First-principles data

Au1 N2 Nb1 [R-3m]; PET-OMAD-S (machine-learned potential); atomic volume: 13 Å³/atom